Calculated properties

Calculations on HfO2 in the polar orthorhombic Pca2_1 phase ((001) film with ε_xx = ε_yy = +2% in the film plane, monodomain, index 1 for the long axis, index 3 for the polarization direction relative to fluorite) with DFT (LDA) (remark: not checked against measurements) yield an elastic stiffness constant C11 of 337 GPa, an elastic stiffness constant C22 of 396 GPa, an elastic stiffness constant C33 of 366 GPa, an elastic stiffness constant C23 of 120 GPa, an elastic stiffness constant C13 of 100 GPa and an elastic stiffness constant C12 of 114 GPa.

Calculations on Ga-La co-doped wurtzite AlN with 4.17% Ga and 4.17% La on the cation sites (single-domain, fully relaxed Al44Ga2La2N48 supercell, one special quasi-random structure) with r2SCAN+rVV10 (remark: not checked against measurements) yield an elastic stiffness constant C11 of 364 GPa, an elastic stiffness constant C12 of 138 GPa, an elastic stiffness constant C13 of 108 GPa, an elastic stiffness constant C33 of 362 GPa and an elastic stiffness constant C44 of 106 GPa.

With r2SCAN+rVV10, we obtain for polar orthorhombic ZrO2 (space group 29) with cation-site Lu at 6.25% and compensating O vacancies on 1.56% of the O sublattice (0 GPa, Zr30Lu2O63 quasirandom supercell, single configuration, single domain, 1-axis on the long axis, 3-axis on the polarization vector as defined from cubic fluorite) (remark: not checked against measurements) an elastic stiffness constant C11 of 362 GPa, an elastic stiffness constant C22 of 377 GPa, an elastic stiffness constant C33 of 373 GPa, an elastic stiffness constant C23 of 127 GPa, an elastic stiffness constant C13 of 113 GPa and an elastic stiffness constant C12 of 147 GPa.

Calculations on polar orthorhombic (Pca21) ZrO2 with Ti on 6.25% of the cation sites ((111) film, -3% biaxial strain, Zr30Ti2O64 SQS cell, single domain, axis 1 = long axis, axis 3 ∥ P (fluorite reference)) with DFT (PBEsol) (remark: not checked against measurements) yield an elastic stiffness constant C11 of 423 GPa, an elastic stiffness constant C22 of 384 GPa, an elastic stiffness constant C33 of 345 GPa, an elastic stiffness constant C23 of 126 GPa, an elastic stiffness constant C13 of 135 GPa and an elastic stiffness constant C12 of 183 GPa.

With DFT (PBEsol), we obtain for (C, O)-codoped wurtzite Al0.67Sc0.33N (2.08% and 2.08% of anion sites, respectively) (single-domain, fully relaxed Al32Sc16CN46O supercell, one special quasi-random structure) (remark: not checked against measurements) an elastic stiffness constant C11 of 296 GPa, an elastic stiffness constant C12 of 150 GPa, an elastic stiffness constant C13 of 131 GPa, an elastic stiffness constant C33 of 185 GPa and an elastic stiffness constant C44 of 98 GPa.

With hybrid DFT (HSE06), we obtain for polar orthorhombic ZrO2 (space group 29) with cation-site Mn at 9.38% and compensating O vacancies on 4.69% of the O sublattice (0 GPa, Zr29Mn3O61 quasirandom supercell, single configuration, single domain, 1-axis on the long axis, 3-axis on the polarization vector as defined from cubic fluorite) (remark: not checked against measurements; a more distorted form of the stress-free polar phase is lower) an elastic stiffness constant C11 of 296 GPa, an elastic stiffness constant C22 of 367 GPa, an elastic stiffness constant C33 of 359 GPa, an elastic stiffness constant C23 of 122 GPa, an elastic stiffness constant C13 of 89 GPa and an elastic stiffness constant C12 of 118 GPa.

With DFT (r2SCAN), we obtain for wurtzite GaN with Sc on 50% of the cation sites ((0001) film at +3% biaxial strain, one quasi-random Ga24Sc24N48 cell, single domain) (remark: not checked against measurements) an elastic stiffness constant C11 of 248 GPa, an elastic stiffness constant C12 of 137 GPa, an elastic stiffness constant C13 of 119 GPa, an elastic stiffness constant C33 of 122 GPa and an elastic stiffness constant C44 of 102 GPa.

Calculations on polar orthorhombic (Pca21) HfO2 with Dy on 6.25% of the cation sites and compensating vacancies on 1.56% of the O sites (stress-free, one quasi-random Hf30Dy2O63 cell, single domain, axis 1 the long one and 3 along the polarization as counted from fluorite) with r2SCAN+rVV10 (remark: not checked against measurements) yield an elastic stiffness constant C11 of 388 GPa, an elastic stiffness constant C22 of 396 GPa, an elastic stiffness constant C33 of 390 GPa, an elastic stiffness constant C23 of 130 GPa, an elastic stiffness constant C13 of 119 GPa and an elastic stiffness constant C12 of 153 GPa.

With DFT (r2SCAN), we obtain for wurtzite GaN with Sc on 8.33% of the cation sites ((0001) film at -3% biaxial strain, one quasi-random Ga44Sc4N48 cell, single domain) (remark: not checked against measurements) an elastic stiffness constant C11 of 380 GPa, an elastic stiffness constant C12 of 174 GPa, an elastic stiffness constant C13 of 119 GPa, an elastic stiffness constant C33 of 419 GPa and an elastic stiffness constant C44 of 81 GPa.

Calculations on Mg-Ti co-doped wurtzite AlN with 4.17% Mg and 4.17% Ti on the cation sites (single-domain, fully relaxed Al44Mg2Ti2N48 supercell, one special quasi-random structure) with DFT (r2SCAN) (remark: not checked against measurements) yield an elastic stiffness constant C11 of 386 GPa, an elastic stiffness constant C12 of 138 GPa, an elastic stiffness constant C13 of 110 GPa, an elastic stiffness constant C33 of 350 GPa and an elastic stiffness constant C44 of 118 GPa.

With DFT (LDA), we obtain for GaN (wurtzite), La content 16.7% of cation sites ((0001) layer biaxially strained by -2%, one quasi-random Ga40La8N48 structure, one polar domain) (remark: not checked against measurements) an elastic stiffness constant C11 of 280 GPa, an elastic stiffness constant C12 of 153 GPa, an elastic stiffness constant C13 of 119 GPa, an elastic stiffness constant C33 of 311 GPa and an elastic stiffness constant C44 of 59 GPa.

With DFT (PBEsol), we obtain for Mg-Ti co-doped wurtzite AlN with 8.33% Mg and 8.33% Ti on the cation sites ((0001) layer biaxially strained by 0%, one quasi-random Al40Mg4Ti4N48 structure, one polar domain) (remark: not checked against measurements) an elastic stiffness constant C11 of 342 GPa, an elastic stiffness constant C12 of 138 GPa, an elastic stiffness constant C13 of 115 GPa, an elastic stiffness constant C33 of 285 GPa and an elastic stiffness constant C44 of 102 GPa.